When the (100) surface plane of RuWO₅ in Pmma (3.8 Å thin film) is calculated with r2SCAN, the calculated bandgap is 0.00 eV.
We ran PBEsol+U on Ir at the Ag position in chalcopyrite AgInS₂ in I-42d (1/8 substitution) (remark: doubtful: the moment doesn't fit the electron count, so bands are partly filled on this k-mesh) and found that its net spin magnetization integrated over the cell is 1.111 μB and its maximum local spin moment is 0.589 μB.
We ran r2SCAN on Ga substituting for Ti in α-Ti in P63/mmc (1 in 36) and found that its energy of substitution is -1.13 eV.
When neutral antisite Sc on the Mg sublattice in Mg₃Sc₆O in R-3m (relative to the pure elements, supercell of 40 atoms) is calculated with HSE06 (remark: doubtful: it includes the strain energy of another functional's geometry), the formation energy is -0.15 eV.
When Co₃Sn₇ in Im-3m is calculated with LDA, the density of states within about 0.4 eV of the Fermi energy is 0.483 states/eV per atom.
We ran SevenNet-l3i5 (machine-learned potential) on vanadium on a lattice site in In in I4/mmm (1/32 substitution) and found that its energy of substitution is 1.25 eV.
We ran r2SCAN on Sr₇In₃O₂ in P2/m and found that its unit-cell parameter a is 5.116 angstrom, its unit-cell parameter b is 5.267 angstrom and its c is 12.98 angstrom.
We ran r2SCAN on BeHgPb2S4 in P-42m and found that its calculated bandgap is 0.48 eV.
When Ca₂Pd₂Cu in Immm is calculated with r2SCAN, the density of states within about 0.2 eV of the Fermi energy is 0.313 states/eV per atom.
When the (10-10) surface plane of MnCoGe in P-62m (15.8 Å thin film) is calculated with HSE06 (remark: doubtful: it includes the strain energy of another functional's geometry), the specific surface energy is 1.58 J/m².
We ran HSE06 on CrAuF6 in R-3 and found that its calculated largest gap near E_F is 3.212 eV, its calculated energy gap between occupied and unoccupied states is 1.984 eV and its maximum local spin moment is 2.726 μB.
We ran PET-OMat-S (machine-learned potential) on La₆SbTe₃S₂ in C2/m and found that its lowest ω_opt(Γ) (< 0 if imaginary) is 59.37 cm-1.
We ran LDA on Heusler TaCo₂Al (remark: doubtful: it includes the strain energy of another functional's geometry) and found that its formation enthalpy is -0.48 eV atom⁻¹.
We ran HSE06 on the (110) surface of HoPO4 in I41/amd (4.9 Å film) and found that its IP is 8.54 eV.
When Pt3Sn in P63/mmc is calculated with r2SCAN, the unit-cell parameter a is 5.711 angstrom, the c is 4.631 angstrom, the calculated density is 17.87 g cm⁻³, the mean distance to the closest neighbouring atom is 2.840 angstrom and the minimum nearest-neighbour distance is 2.837 angstrom.
We ran HSEsol on TiHf₂NbC₄ in R3m and found that its density of states within about 0.2 eV of the Fermi energy is 0.188 states/eV per atom.